Simulation summary

reaction Ti(CH3CH(CH3)O)2(NH3)* → Ti(CH3CH(CH3)O)(NH3)* + CH3CH(CH3)O* on N/Ti-terminated TiN(100) by harmonic transition-state theory on optB88-vdW//rev-vdW-DF2 (remark: the same calculation in rev-vdW-DF2 missed its lab check on barriers) → log10 k_fwd (s⁻¹) at 200 °C -3.1, log10 k_fwd (s⁻¹) at 300 °C -0.4, log10 k_fwd (s⁻¹) at 400 °C 1.4, log₁₀(k_−1/s⁻¹), reverse step, per site with θ = 1 for each reacting adsorbate, T = 300 °C 11.6
Me-amd transfer from adsorbed Al(CH3CH(CH2)CH3)2(Me-amd) to the Al/Sc-terminated Al3Sc(111) surface (leaving adsorbed Al(CH3CH(CH2)CH3)2), Me-amd: N,N'-dimethylacetamidinate by harmonic transition-state theory on RPBE//rev-vdW-DF2 (remark: the reactant is unbound in this method, so this means little) → log10 k_fwd (s⁻¹) at 200 °C 8.9, log10 k_fwd (s⁻¹) at 300 °C 9.5, log10 k_fwd (s⁻¹) at 400 °C 10.0
decomposition of adsorbed HI to adsorbed atomic H and I on silicon-terminated PtSi(011) (b < a < c axis convention) by harmonic transition-state theory on rev-vdW-DF2 (remark: this method missed its lab check on barriers; the saddle is mainly another motion than the bond's breaking) → log10 k_fwd (s⁻¹) at 200 °C 12.1, log10 k_fwd (s⁻¹) at 300 °C 12.0, log10 k_fwd (s⁻¹) at 400 °C 11.9, log₁₀(k_−1/s⁻¹), reverse step, per site with θ = 1 for each reacting adsorbate, T = 300 °C -3.8, common logarithm of the reaction probability per molecule striking the surface from the gas at 300 °C -0.4
CCH2CHCCCH2CHC* + O* → CCHCH2CCCHCHC* + OH* on Ir(111) by harmonic transition-state theory on RPBE//rev-vdW-DF2 → log10 of the forward rate constant in s⁻¹ at 200 °C, per site at unit coverages 1.6, log10 of the forward rate constant in s⁻¹ at 300 °C, per site at unit coverages 3.7, log10 of the forward rate constant in s⁻¹ at 400 °C, per site at unit coverages 5.1, log₁₀(k_−1/s⁻¹), reverse step, per site with θ = 1 for each reacting adsorbate, T = 300 °C 2.5
decomposition SiCl3* → SiCl2* + Cl* over MnP-structured RhSi (011), Si termination, axes b < a < c by harmonic transition-state theory on rev-vdW-DF2 (remark: this method missed its lab check on barriers; no saddle, as the path falls straight to the products) → log10 k_fwd (s⁻¹) at 200 °C 13.0, log10 k_fwd (s⁻¹) at 300 °C 13.1, log10 k_fwd (s⁻¹) at 400 °C 13.1, log₁₀(k_−1/s⁻¹), reverse step, per site with θ = 1 for each reacting adsorbate, T = 300 °C 7.0
the reaction CHCH2OH* → CCH2OH* + H* on Ru(0001) by harmonic transition-state theory on RPBE//rev-vdW-DF2 → log10 k_fwd (s⁻¹) at 200 °C 13.0, log10 k_fwd (s⁻¹) at 300 °C 13.1, log10 k_fwd (s⁻¹) at 400 °C 13.1, log₁₀(k_−1/s⁻¹), reverse step, per site with θ = 1 for each reacting adsorbate, T = 300 °C 8.2
reaction ZrCpCl* → ZrCl* + (Cp)* on Si-terminated ZrSi2(021) (axes c < a < b) by harmonic transition-state theory on r2SCAN+rVV10//rev-vdW-DF2 (remark: the same calculation in rev-vdW-DF2 missed its lab check on barriers; DFT didn't follow the whole path) → log10 k_fwd (s⁻¹) at 200 °C -5.6, log10 k_fwd (s⁻¹) at 300 °C -2.2, log10 k_fwd (s⁻¹) at 400 °C 0.2, log₁₀(k_−1/s⁻¹), reverse step, per site with θ = 1 for each reacting adsorbate, T = 300 °C 6.6
the reaction TiI4* + H* → TiI3* + HI* on Al-terminated Al3Ti(110) by harmonic transition-state theory on RPBE//rev-vdW-DF2 (remark: probably too high; only an estimate, as no saddle converged) → log10 of the forward rate constant in s⁻¹ at 200 °C, per site at unit coverages -0.4, log10 of the forward rate constant in s⁻¹ at 300 °C, per site at unit coverages 2.4, log10 of the forward rate constant in s⁻¹ at 400 °C, per site at unit coverages 4.3, log₁₀(k_−1/s⁻¹), reverse step, per site with θ = 1 for each reacting adsorbate, T = 300 °C 10.0
reaction Al(C2H5)3* + NiCl2* → Al(C2H5)3Cl* + NiCl* on the Al/Ni-terminated NiAl(110) surface by harmonic transition-state theory on optB88-vdW//rev-vdW-DF2 (remark: the same calculation in rev-vdW-DF2 missed its lab check on barriers; the saddle is only one stage's, and another may be higher; DFT didn't follow the whole path) → log10 of the forward rate constant in s⁻¹ at 200 °C, per site at unit coverages 5.2, log10 of the forward rate constant in s⁻¹ at 300 °C, per site at unit coverages 6.8, log10 of the forward rate constant in s⁻¹ at 400 °C, per site at unit coverages 7.9, log₁₀(k_−1/s⁻¹), reverse step, per site with θ = 1 for each reacting adsorbate, T = 300 °C 8.5
H-transfer step from adsorbed CH2C to the Co(0001) surface, CH2C* → CHC* + H* by harmonic transition-state theory on r2SCAN+rVV10//rev-vdW-DF2 (remark: the same calculation in rev-vdW-DF2 missed its lab check on barriers) → log10 k_fwd (s⁻¹) at 200 °C 8.5, log10 k_fwd (s⁻¹) at 300 °C 9.3, log10 k_fwd (s⁻¹) at 400 °C 9.8, log₁₀(k_−1/s⁻¹), reverse step, per site with θ = 1 for each reacting adsorbate, T = 300 °C 4.8
dissociation of adsorbed C2H2 into 2 adsorbed CH on the Al/Ir-terminated IrAl(110) surface by harmonic transition-state theory on r2SCAN+rVV10//rev-vdW-DF2 (remark: the same calculation in rev-vdW-DF2 missed its lab check on barriers) → log10 k_fwd (s⁻¹) at 200 °C -8.2, log10 k_fwd (s⁻¹) at 300 °C -4.4, log10 k_fwd (s⁻¹) at 400 °C -1.8, log₁₀(k_−1/s⁻¹), reverse step, per site with θ = 1 for each reacting adsorbate, T = 300 °C 4.3, common logarithm of the reaction probability per molecule striking the surface from the gas at 300 °C 0.0
H-transfer step from adsorbed CH3C(CH2)CH3 to the W(110) surface, CH3C(CH2)CH3* → CH3C(CH2)CH2* + H* by harmonic transition-state theory on r2SCAN+rVV10//rev-vdW-DF2 (remark: the same calculation in rev-vdW-DF2 missed its lab check on barriers) → log10 k_fwd (s⁻¹) at 200 °C 8.5, log10 k_fwd (s⁻¹) at 300 °C 9.4, log10 k_fwd (s⁻¹) at 400 °C 10.0, log₁₀(k_−1/s⁻¹), reverse step, per site with θ = 1 for each reacting adsorbate, T = 300 °C -1.1, common logarithm of the reaction probability per molecule striking the surface from the gas at 300 °C 0.0
reaction Mo(N(CH3)2)2* → Mo(CH3NCH2)(N(CH3)2)* + H* on Mo(111) by harmonic transition-state theory on optB88-vdW//rev-vdW-DF2 (remark: the same calculation in rev-vdW-DF2 missed its lab check on barriers) → log10 k_fwd (s⁻¹) at 200 °C 8.6, log10 k_fwd (s⁻¹) at 300 °C 9.3, log10 k_fwd (s⁻¹) at 400 °C 9.9, log₁₀(k_−1/s⁻¹), reverse step, per site with θ = 1 for each reacting adsorbate, T = 300 °C 7.3
Al(C2H5)3F* dissociation to Al(C2H5)3* + F* on the RhAl(110) surface exposing both Al and Rh by harmonic transition-state theory on optB88-vdW//rev-vdW-DF2 (remark: the same calculation in rev-vdW-DF2 missed its lab check on barriers; a bond is so stretched that an adsorbate may be little more than its pieces) → log10 k_fwd (s⁻¹) at 200 °C 8.2, log10 k_fwd (s⁻¹) at 300 °C 9.0, log10 k_fwd (s⁻¹) at 400 °C 9.6
elementary step SiCl3N(CH3)2* + * → SiCl2N(CH3)2* + Cl* on Mo3Si(110) with Si termination by harmonic transition-state theory on optB88-vdW//rev-vdW-DF2 (remark: the same calculation in rev-vdW-DF2 missed its lab check on barriers; an adsorbed state has a lower form, perhaps behind a barrier) → log10 k_fwd (s⁻¹) at 200 °C 6.2, log10 k_fwd (s⁻¹) at 300 °C 7.1, log10 k_fwd (s⁻¹) at 400 °C 7.7
CH2C(O)CHC(CH2)O* → CH2C(O)CHC(CH)O* + H* on Rh(111) precovered with 4.0 N/nm², cell cross-section 1.01 nm^2 by harmonic transition-state theory on rev-vdW-DF2 (remark: this method missed its lab check on clean surfaces' barriers) → log10 k_fwd (s⁻¹) at 200 °C 1.7, log10 k_fwd (s⁻¹) at 300 °C 3.9, log10 k_fwd (s⁻¹) at 400 °C 5.4, log₁₀(k_−1/s⁻¹), reverse step, per site with θ = 1 for each reacting adsorbate, T = 300 °C 9.7
the reaction SiF3N(CH3)2* → SiF2N(CH3)2* + F* on Ni-terminated δ-Ni2Si(100) (axes b < a < c) by harmonic transition-state theory on r2SCAN+rVV10//rev-vdW-DF2 (remark: the same calculation in rev-vdW-DF2 missed its lab check on barriers) → log10 k_fwd (s⁻¹) at 200 °C 1.2, log10 k_fwd (s⁻¹) at 300 °C 3.1, log10 k_fwd (s⁻¹) at 400 °C 4.4, log₁₀(k_−1/s⁻¹), reverse step, per site with θ = 1 for each reacting adsorbate, T = 300 °C 2.2, common logarithm of the reaction probability per molecule striking the surface from the gas at 300 °C -3.7
the reaction Mo(C6H6)(NH3)* → Mo(C6H6)* + NH3* on Mo/N-terminated β-Mo2N(001) by harmonic transition-state theory on optB88-vdW//rev-vdW-DF2 (remark: the same calculation in rev-vdW-DF2 missed its lab check on barriers; close to its periodic image, so may depend on the cell's size) → log10 k_fwd (s⁻¹) at 200 °C 5.3, log10 k_fwd (s⁻¹) at 300 °C 6.5, log10 k_fwd (s⁻¹) at 400 °C 7.5
reaction Si2Cl6* → 2 SiCl3* on Si-terminated NbSi2(10-12) precovered with 3.9 CH3O per nm², cell cross-section 1.53 nm^2 by harmonic transition-state theory on rev-vdW-DF2 (remark: this method missed its lab check on clean surfaces' barriers; the surface itself rearranges; the layer rearranges into a higher form than its reference, and a lower one may exist; an adsorbed state may be short-lived; only an estimate, as no saddle converged; may be too fast, as any rise to the separated fragments isn't counted) → log10 k_fwd (s⁻¹) at 200 °C 4.3, log10 k_fwd (s⁻¹) at 300 °C 5.8, log10 k_fwd (s⁻¹) at 400 °C 6.9
reaction Cu(dmap)2* → Cu(CH3N(CH3)CH2C(CH3)O)(dmap)* + H* on Al-terminated θ-CuAl2(001), dmap: 1-dimethylamino-2-propoxide by harmonic transition-state theory on RPBE//rev-vdW-DF2 (remark: the barrier may be too low, as DFT didn't follow the whole path) → log10 k_fwd (s⁻¹) at 200 °C 0.8, log10 k_fwd (s⁻¹) at 300 °C 3.1, log10 k_fwd (s⁻¹) at 400 °C 4.7, common logarithm of the reaction probability per molecule striking the surface from the gas at 300 °C 0.0
reaction CH3CH2CH2* → CH3CHCH2* + H* on Ru/Si-terminated CsCl-type RuSi(110) by harmonic transition-state theory on RPBE//rev-vdW-DF2 → log10 k_fwd (s⁻¹) at 200 °C 5.3, log10 k_fwd (s⁻¹) at 300 °C 6.7, log10 k_fwd (s⁻¹) at 400 °C 7.7, log₁₀(k_−1/s⁻¹), reverse step, per site with θ = 1 for each reacting adsorbate, T = 300 °C 6.1
dissociation of adsorbed cyclo[CH(SiCl3)CHCHCHCH] into adsorbed Cp and adsorbed SiCl3 on Si-terminated C54-TiSi2(111) by harmonic transition-state theory on RPBE//rev-vdW-DF2 (remark: a lower path, on which other bonds change too, may exist; the reactant is unbound in this method, so this means little) → log10 k_fwd (s⁻¹) at 200 °C -2.5, log10 k_fwd (s⁻¹) at 300 °C 0.2, log10 k_fwd (s⁻¹) at 400 °C 2.1
SiHCH3* dissociation to SiCH3* + H* on the CoSi2(110) surface exposing both Co and Si by harmonic transition-state theory on r2SCAN+rVV10//rev-vdW-DF2 (remark: the same calculation in rev-vdW-DF2 missed its lab check on barriers) → log10 k_fwd (s⁻¹) at 200 °C 12.6, log10 k_fwd (s⁻¹) at 300 °C 12.8, log10 k_fwd (s⁻¹) at 400 °C 12.9, log₁₀(k_−1/s⁻¹), reverse step, per site with θ = 1 for each reacting adsorbate, T = 300 °C 8.0
reaction Ni(iPr-dad)2* → Ni(CH3CH(CH3)NCHCNCH(CH3)CH3)(iPr-dad)* + H* on Si-terminated NiSi2(111), iPr-dad: 1,4-diisopropyl-1,4-diazabutadiene by harmonic transition-state theory on optB88-vdW//rev-vdW-DF2 (remark: the same calculation in rev-vdW-DF2 missed its lab check on barriers) → log10 k_fwd (s⁻¹) at 200 °C 0.4, log10 k_fwd (s⁻¹) at 300 °C 2.6, log10 k_fwd (s⁻¹) at 400 °C 4.1, log₁₀(k_−1/s⁻¹), reverse step, per site with θ = 1 for each reacting adsorbate, T = 300 °C -15.7, common logarithm of the reaction probability per molecule striking the surface from the gas at 300 °C -3.6